LuMoO4 (space group C2/c) / r2SCAN0 / volume: 12 Å³/atom
LiNb2O5 (space group P-1) / PBEsol+U, of the electrons alone, at long wavelengths / refractive index: 2.384 / birefringence: 0.240
Bi2In5Te (space group I4/mcm), spin-paired calculation / r2SCAN+rVV10 / computed band gap: 0.0 eV
CrVO4-type GaPO4 / r2SCAN+U / shear modulus: 83 GPa / Young's modulus: 203 GPa